DFT results

When rhombohedral Fe4MnVSi2 in #166 is calculated with r2SCAN, the largest atomic moment is 3.01 μB, the magnetisation is 0.54 T, the size of the spin polarisation at Fermi level is 100 % and the lead of parallel spins over the best other order is 8 meV per magnetic atom.
When the (100) surface of Ti4ZnGa5 in P4/m is calculated with r2SCAN, the work function is 4.2 eV.
When the (1-21) surface of triclinic Ni7Co4Fe in #2 is calculated with r2SCAN, the surface energy is 2.2 J/m².
When the (10-17) surface of rhombohedral Ga3Zn3Hf in #166 is calculated with r2SCAN, the surface energy is 1.2 J/m².
When the (10-14) surface of CdAlBiTe in R3m is calculated with r²SCAN+rVV10, the surface energy is 0.6 J/m².
When Rb3In2Sb3 in Cmcm is calculated with r²SCAN+rVV10, the density is 4.83 g/cm³, the energy above competing phases is 23 meV/atom and the cohesive energy is 2.52 eV/atom.
We ran r2SCAN on tetragonal Al2FeB2 in #127 and found that its formation energy is -0.1 eV per atom.
We ran r2SCAN on the (112) surface of orthorhombic Th3Si4 in #71 and found that its surface energy is 1.1 J/m².
We ran HSE06 on Na4(O2)3 in R3c and found that its theoretical band gap is 0.2 eV.
When orthorhombic AlFe5Si4 in #19 is calculated with r2SCAN, the largest atomic moment is 1.56 μB, the magnetisation is 0.67 T, the size of the spin polarisation at Fermi level is 69 % and the lead of parallel spins over the best other order is 15 meV per magnetic atom.
We ran r2SCAN on the (201) surface of monoclinic NbHf4ScSi4 in #6 and found that its surface energy is 2.2 J/m².
When tetragonal SnIn2MgN4 in #121 is calculated with r2SCAN, the bulk modulus is 136 GPa.